{"compound": "CoMnN2", "space_group": "I-42d", "method": "DFT (r2SCAN)", "electrons per atom (filled shells, Co 3d)": 7.3, "band centre from the Fermi level (filled shells, Co 3d) [eV]": -2.74, "electrons per atom (filled shells, Mn 3d)": 5.2, "band centre from the Fermi level (filled shells, Mn 3d) [eV]": -3.64, "electrons per atom (filled shells, N 2p)": 4.2, "band centre from the Fermi level (filled shells, N 2p) [eV]": -5.07}